We ran DFT (PBEsol) on AlGa6InP8 in P1, triclinic and found that its calculated widest gap near the Fermi level is 0.552 eV and its calculated gap between filled and empty levels is 0.552 eV.
When Ni2CoNaO6 in C2/m, monoclinic is calculated with HSE06 hybrid DFT, the calculated widest gap near the Fermi level is 2.952 eV and the calculated gap between filled and empty levels is 2.952 eV.
When a Sr_Ba center in Ba2H3I in P-3m1, trigonal (Sr doping level: 25%) is calculated with r2SCAN meta-GGA, the calculated widest gap near the Fermi level is 2.594 eV and the calculated gap between filled and empty levels is 2.594 eV.
We ran HSE03 on a neutral Ge_i center in Ba9Ge4O in C2/m, monoclinic (28 atoms per supercell) (remark: doubtful) and found that its calculated widest gap near the Fermi level is 0.239 eV.